| crystal | space group | system | method | remark | result |
|---|---|---|---|---|---|
| MgZn7Se8 | F-43m | Mo_i defect, ordered phase of the alloy | DD-RSH-CAM | a lower state may be missing; less sure for a partly filled d or f shell; this method missed its lab check | (+3/+2) charge transition level above the VBM 1.06 eV; (+3/+2) charge transition level below the CBM 2.14 eV; (+2/+1) charge transition level above the VBM 1.82 eV; (+2/+1) charge transition level below the CBM 1.38 eV; (+1/0) charge transition level above the VBM 2.71 eV; (+1/0) charge transition level below the CBM 0.49 eV |
| amorphous Ga2O3 | - | Ga atom (bonded to 4 O at 1.82 to 1.87 Å) (the lower in coupling of 2 such), quenched, defect-free, sample ID 8 | r2SCAN | such values missed their lab check; a learned potential made the glass | C_Q(⁷¹Ga) -16.0 MHz; quadrupolar asymmetry parameter ηQ 0.20 |
| rhombohedral BaTiO3 | R3m | Pt_i defect | G₀W₀@r2SCAN + r2SCAN relaxation energies | a lower state may be missing; spin-orbit coupling matters here, and is left out; less sure for a partly filled d or f shell; the host's gap is unsure; not converged with the cell's size; not checked against measurements | (+3/+2) charge transition level above the VBM 0.70 eV |
| interstitial O near the interface of SiO2 on 4H-SiC(1-100) | - | 1.8 Å into the 4H-SiC from interface 2, bonded to 1 C + 1 Si at charge +2, bonded to 3 Si at charge -2 | TASK | one site in one model; one charge is only metastable; includes a wider rearrangement of the stack; the defect moves or rebonds away from this site; the same calculation in HSE06 missed its lab check | Et − Ev (+2/0), 4H-SiC -0.79 eV; Et − Ev (+1/0), 4H-SiC -0.88 eV; Et − Ev (0/-1), 4H-SiC 4.68 eV; Et − Ev (0/-2), 4H-SiC 3.32 eV |
| Gd,Ti-codoped polar orthorhombic (Pca2_1) Hf0.5Zr0.5O2 with Gd on 6.25% and Ti on 3.12% of the cation sites and compensating vacancies on 1.56% of the O sites | - | zero stress, single Zr15Hf14Gd2TiO63 SQS, single domain, axis 1 ∥ long axis, axis 3 ∥ P (fluorite reference) | HSE06 | not checked against measurements; functionals disagree widely | effective thin-film piezoelectric constant d33,f, clamped in plane, along c -6.08 pm/V |
| amorphous InGaO_x (In/Ga = 1/5) | - | O atom (bonded to 1 In and 2 Ga; 2.56 Å from the defect) at an O vacancy (charge +2; the missing O was bonded to 1 In and 2 Ga; nearest metals Ga at 2.1 Å, Ga at 2.4 Å, In at 2.5 Å, Ga at 3.6 Å and Ga at 3.6 Å) | LAK on r2SCAN geometries | such values missed their lab check; a learned potential made the glass; includes a lasting rearrangement of the glass | ¹⁷O C_Q 2.71 MHz |
| m-HfO2 | - | Y_Hf-H_i, N↑ − N↓ equivalent to 0 μB at q = 0 and 1 μB at q = -1 | HISS | one charge is never the lowest (negative U) | generalized coordinate change ΔQ, charge states 0/-1 2.48 amu^½ Å; largest atomic displacement between the 0 and -1 charge states 0.20 Å |
| CO on clean monoclinic ZrO2(001) | - | non-dissociative adsorption, θ = 0.93 nm⁻² | ωB97M-V//r2SCAN+rVV10 | the surface is metastable, as it has a lower form; a bond of the surface opens | adsorbate binding energy Eb (more negative = stronger binding) -1.14 eV |